Formula; Symmetry; System; Functional; Remark; Result
CuPt2Li; Pmm2, #25; -; r2SCAN meta-GGA; -; "E_compound − E_competing phases 32 meV/atom; density of states at the Fermi level 0.34 per eV per atom"
Cs2Al[B(OH)4](OH)4; P4/n; -; r2SCAN meta-GGA; -; theoretical band gap E_g 5.4 eV
BePb2Tl2O4; C2, #5; -; r2SCAN meta-GGA; -; "D_calc 8.78 g cm⁻³; cohesion energy 4.06 eV per atom"
NaB2F7; Cmcm, #63; -; r2SCAN+rVV10; -; formation enthalpy -3.1 eV per atom
RbB3O5 (rubidium triborate); P41, #76; -; DD-r2SCANH with spin-orbit coupling; -; theoretical band gap E_g 9.2 eV
TiZnRb2O4; Cmc21, #36; -; r2SCAN meta-GGA; -; magnetization M 0.0 μB per atom
Al2IrLi; Fm-3m, #225; -; r2SCAN meta-GGA; -; formation enthalpy -0.8 eV per atom
BaLiP; P4/nmm, #129; -; r2SCAN meta-GGA; -; formation enthalpy -1.1 eV per atom
Nd3NbO7; Cmc21; temperature: 300; r2SCAN meta-GGA; -; "max. principal κ_L (300 K, BTE, r2SCAN) 3.01 W/(m K); isotropic average of the lattice thermal conductivity tensor at 300 K without isotopic disorder (phonon Boltzmann equation, r2SCAN meta-GGA) 2.32 W/(m K); four-phonon contribution to the total scattering rate of heat-carrying phonons at 300 K (BTE, r2SCAN) 14 %; mean free path above which phonons carry half of the heat at 300 K (Boltzmann transport, r²SCAN) 12.3 nm"
KCdScTe3; Cmcm; -; DFT (PBEsol); -; volume 31 A^3/atom
YSn3As4; Pm-3m; -; r2SCAN meta-GGA; -; volume 24 A^3/atom
GaAl2AsSe3; Cm; gap: HSE06, wavelength: 589, thickness: 500; r2SCAN with spin-orbit coupling, by independent particles and with the shift to HSE06's gap; rough; optical absorption coefficient at 589 nm including spin-orbit coupling 0.52 per μm